Simulation summary

- BN [F-43m], Mg on B's site next to a vacancy of B, charge -1, spin 1/2, about C1 symmetry, nucleus: N with 3 B at 1.48 to 1.51 Å, 2.8 Å from the atom with the most spin: HSE06 hybrid DFT (remark: the ground state is unsure) isotropic ¹⁴N hfcc 22.8 MHz, nitrogen-14 anisotropic hyperfine parameter (A∥ − a)/2 9.97 MHz, quadrupolar coupling constant C_Q for nitrogen-14 -1.68 MHz, EFG asymmetry parameter η 0.15, Voronoi spin population of the atom 0.179 electrons, site-projected net spin of s character (PAW sphere) 0.010 electrons
- SiH3Cl* scission to SiH3* + Cl* on Si-terminated PtSi (011) (axis convention b < a < c) precovered by 15.8 Si nm⁻², in-plane cell area 1.58 nm²: r2SCAN+rVV10//rev-vdW-DF2 (remark: the same calculation in rev-vdW-DF2 missed its lab check on clean surfaces' barriers; the search may have missed a lower arrangement of the layer) energy barrier for the surface reaction from the adsorbed initial state 0.45 eV, apparent activation energy relative to the gas-phase reactant 0.07 eV
- (101) surface of α-cristobalite SiO2 with a single-silanol density of 4.9 nm⁻², C atom (in C10H24N3O3W; bonded to 3 H and N) of the adsorbed product of the step O-W(NtBu)2(NMe2)* + O3 → O-W(NtBu)2(NMeCH2-OOOH)* (earlier: W(NtBu)2(NMe2)2 binds at O-H and loses NMe2 as HNMe2), surface coverage 0.61 nm⁻²: HSE06 ΔSCF on r2SCAN+rVV10 geometries (remark: its lab check passed, but had no case like this; the product may have lower forms) C 1s binding energy (referenced to the vacuum level of the adsorbate-free surface, calibrated to one measured line) 291.27 eV
- HCOOH* → CHOH* + O* on Cp-precovered Rh(211) (1.7 Cp/nm²), in-plane cell area 1.78 nm²: r2SCAN+rVV10//rev-vdW-DF2 (remark: the same calculation in rev-vdW-DF2 missed its lab check on clean surfaces' barriers; the barrier may be too high, as the path starts above the reactants' lowest state; the search may have missed a lower arrangement of the layer; the slab's lower magnetic state isn't used; the clean surface's cell may differ in width) ΔE_a,app (covered − clean), with gas-phase reference states 0.14 eV
- diamond-cubic germanium [#227], Ga at a substitutional site paired with a vacancy, at the measured lattice, charge 0, spin 1/2, about Cs symmetry, nucleus: Ge with 4 Ge at 2.45 to 2.46 Å, 6.29 Å from the atom with the most spin, mean of 2 alike: DD-PBE0 on HSE06 geometries (remark: sensitive to the k-mesh; rough, as it's sensitive to the k-mesh; the isotropic part lacks core polarization) isotropic ⁷³Ge hyperfine constant -6.97 MHz, ⁷³Ge dipolar hyperfine constant T (A∥ = a_iso + 2T) -0.88 MHz
- parallel bilayer of H-WTe2 on ZrS2 sliding from AbC AbA to AbC BcB stacking, registry given bottom first, anions in caps, strained to a shared lattice constant a: DFT-LDA (remark: not checked against measurements; rough, as the gap is nearly or fully closed; the LDA lacks long-range dispersion) interlayer binding energy (in AbC AbA stacking) 16.51 meV/Å²
- reaction Cu(P(CH3)3)(Cp)* → Cu(P(CH3)3)* + (Cp)* on Al-terminated θ-CuAl2(001) precovered with 16.4 H per nm², in-plane cell area 1.83 nm²: rev-vdW-DF2 (remark: this method missed its lab check on clean surfaces' barriers; the saddle has no imaginary mode on a rigid slab; the surface itself rearranges; may include a further rebuilding of the surface; any barrier to entering the layer is left out) apparent activation energy relative to the gas-phase reactant -0.61 eV
- monoclinic hafnium oxide [#14], Fe interstitial, total magnetization (μB): 4 for q = +2, 3 for q = +1: HISS (remark: the host also self-traps holes; such barriers missed their lab check, and real ones can be far lower) classical hole-capture energy barrier from the crossing of the configuration-coordinate curves, initial charge +1 2.32 eV, Marcus-theory energy barrier to hole capture, initial charge +1 2.36 eV
- OH- and NH-covered beta-phase Si3N4(0001) (6.0 and 6.0 per nm², respectively), surface O atom (bonded to H and Si, and to Ga of the adsorbate; accepting an H bond from N, donating an H bond to N; 0.1 Å below the adsorbate-free surface's top heavy atom) beside intact adsorbed GaMe3, surface coverage 0.67 nm⁻²: PBEsol ΔSCF on r2SCAN+rVV10 geometries (remark: its lab check passed, but had no case like this; the surface is metastable, as it has a lower form) O 1s binding energy (referenced to the vacuum level of the adsorbate-free surface, calibrated to one measured line) 538.04 eV
- amorphous ternary oxide containing indium and gallium in a mole ratio of 1 to 5, O atom (bonded to 1 In and 2 Ga; 3.54 Å from the defect) at interstitial H (charge +1; as a hydroxyl; nearest metals Ga at 2.4 Å, Ga at 2.6 Å, Ga at 2.9 Å, Ga at 2.9 Å and In at 3.1 Å): r2SCAN meta-GGA (remark: such values missed their lab check; a learned potential made the glass; includes a lasting rearrangement of the glass) C_Q(¹⁷O) 2.24 MHz, EFG asymmetry parameter η 0.79
- uncovered, distorted (100) face of TaN in its cubic phase, C atom (bonded to H, C and S, and to Ta of the surface; one of 2 alike) of intact adsorbed thiophene, surface coverage 0.65 nm⁻²: r2SCAN+rVV10 (remark: the thin slab distorts; the surface is metastable, as it has a lower form) r(C-H) 1.09 Å, carbon–carbon bond length 1.48 Å, r(C-S) 1.87 Å, C(adsorbate)-Ta(surface) bond distance 2.31 Å, z − z(top heavy atom of the adsorbate-free surface) 1.6 Å
- isolated Co adatom at a close-packed step edge of Ir(100): transition-state theory on RPBE with r2SCAN+rVV10's prefactor (remark: the same calculation in r2SCAN+rVV10 missed its lab check on barriers) hopping rate per path along the step edge, at its foot, at 25 °C 0.80 s⁻¹, hopping rate per path along the step edge, at its foot, at 100 °C 320 s⁻¹, hopping rate per path along the step edge, at its foot, at 250 °C 290000 s⁻¹, hopping rate per path along the step edge, at its foot, at 400 °C 1.3e+07 s⁻¹
- clean m-ZrO2(-111), ligand transfer O* + PCl3 → O-PCl2* + Cl*, which hands Cl to a top Zr atom (originally bonded to 6 O), surface area of 1.33 nm² per cell: rev-vdW-DF2//r2SCAN+rVV10 (remark: not checked against measurements) E_ads before reaction (negative = bound) -0.86 eV
- the reactant complex of the gas-phase ligand exchange TaF5 + SiCl(CH3)3 → TaClF4 + SiF(CH3)3, singlet: ωB97X-D3(BJ) length of the Ta–F bond that is cleaved in the reaction 1.90 Å, Mayer bond order of the Ta–F bond broken in the reaction 0.95, length of the Si–Cl bond that is cleaved in the reaction 2.15 Å, Mayer bond order of the Si–Cl bond broken in the reaction 0.83, d(Ta–Cl) for the bond formed by the reaction 2.68 Å, Mayer bond index of the Ta-Cl bond that the reaction creates 0.37
- CH2CCC adsorbed on Co/Si-terminated CoSi2(110): RPBE//rev-vdW-DF2 (remark: the same calculation in rev-vdW-DF2 missed its lab check) energy of formation from CH4(g) and H2(g) 6.72 eV
- a 2-atom W cluster on bare Si0.5Ge0.5(100), with buckled dimers (p(2×2)), lowest form found, including any reaction with the surface: r2SCAN+rVV10 (remark: it reacts with the surface, and a lower structure may well be missing) shortest W-W internuclear distance in the cluster 2.87 Å, nearest-neighbor distance to a surface Si atom 2.40 Å, net Bader charge of the cluster 0.54 e, net Hirshfeld spin moment of the cluster 0.0 Bohr magnetons, metal–support adhesion energy of the whole cluster, with the free cluster held in its adsorbed shape (positive if bound) 10.29 eV
- amorphous multicomponent oxide with In, Ga and Zn cations in a mole ratio of 1:4:1, O atom (bonded to 1 In, 2 Ga and 1 Zn; 3.02 Å from the defect) at an O vacancy (charge 0; the missing O was bonded to 1 In and 2 Ga; nearest metals In at 1.2 Å, Ga at 1.6 Å, Ga at 3.2 Å, Ga at 3.3 Å and Ga at 3.4 Å): r2SCAN meta-GGA (remark: such values missed their lab check; a learned potential made the glass; includes a lasting rearrangement of the glass) C_Q(¹⁷O) -3.81 MHz, EFG asymmetry parameter η 0.47
- bare, unpassivated (110) InAs, Cl atom (bonded to In of the surface) of the adsorbed product of the step TiCl4 → TiCl3* + Cl*, surface coverage 0.64 nm⁻²: PBEsol ΔSCF on r2SCAN+rVV10 geometries (remark: its lab check passed, but had no case like this; the product may have lower forms) Cl 2p3/2 binding energy (referenced to the vacuum level of the adsorbate-free surface, calibrated to one measured line) 202.40 eV
- MoBr4 adsorbed on Mo(110) already carrying 10.7 O adatoms per square nanometre, in-plane cell area 1.12 nm²: r2SCAN+rVV10//rev-vdW-DF2 (remark: the same calculation in rev-vdW-DF2 missed its lab check on clean surfaces; a bond is so stretched that an adsorbate may be little more than its pieces; the layer rearranges into a higher form than its reference, and a lower one may exist; it may split as it lands; an adsorbed state may be short-lived; the layer has a lower arrangement that the search missed) adsorption energy penalty vs. the clean surface (positive = weaker binding) 3.36 eV
- amorphous multicomponent oxide with In, Ga and Zn cations in a mole ratio of 3:1:1, O atom (bonded to 2 In, 1 Ga and 1 Zn; 3.85 Å from the defect) at interstitial H (charge +1; as a hydroxyl; nearest metals Zn at 2.3 Å, In at 2.6 Å, In at 2.6 Å, In at 2.6 Å and In at 3.0 Å): r2SCAN meta-GGA (remark: not checked against measurements; a learned potential made the glass; the structure isn't a minimum in HSE06; includes a lasting rearrangement of the glass; without the cell's charged background, about 0.2 eV higher per unit of positive charge; with the core hole its sign may differ) initial-state O 1s binding energy relative to the average for oxygen in the defect-free film 0.26 eV, defect-induced initial-state shift in the O 1s binding energy of the same atom 0.06 eV
- amorphous In-Zn oxide (In:Zn = 2:1), In atom (bonded to 5 O and 1 H; to 6 O without the defect; 1.97 Å from the defect) at an O vacancy holding one H (charge +1; as H on metal; the missing O was bonded to 3 In and 1 Zn; nearest metals Zn at 2.0 Å, In at 2.1 Å, In at 2.2 Å, In at 2.8 Å and In at 3.5 Å): LAK on r2SCAN geometries (remark: such values missed their lab check, which had only other elements; a learned potential made the glass) ¹¹⁵In NQCC (C_Q) 71 MHz
- oxygen vacancy (V_O) in the vicinity of the SiO2/GaN(1-100) interface, 0.7 Å into the amorphous SiO2 from interface 1, total charge 0, reaction: the O vacancy + H2 → 2 H on its cations: r2SCAN meta-GGA (remark: one path at one site in one model; an end point may not be fully relaxed; more than one step, with one saddle converged; not checked against measurements) energy at the top of the minimum-energy path relative to the unreacted neutral site and isolated H2 1.96 eV
- Si(110) with adsorbed H covering the rest of the surface, band of the As-H stretch of AsH2 bonded to Ge (one mode per cell) at the reacting site after the step AsH3(g) → AsH2* + H* (at two bonded surface atoms (bare Ge and bare Ge)), in-plane cell area of 1.3 nm²: rev-vdW-DF2 (remark: the product may have lower forms) ω_harm 2124 cm⁻¹
- bare NiSi(010), in the setting Pnma, whose b is the shortest axis, surface Ni atom (bonded to 4 Si, and to N of the adsorbate; 0.4 Å above the adsorbate-free surface's top heavy atom) beside intact adsorbed HfCp(NMe2)3, coverage 0.44 per nm²: r2SCAN ΔSCF on r2SCAN+rVV10 geometries (remark: its lab check passed, but had no case like this; the thin slab distorts; the surface is metastable, as it has a lower form; its calibration, in a metal, may not carry over) Ni 2p3/2 binding energy (referenced to the Fermi level, calibrated to one measured line) 853.06 eV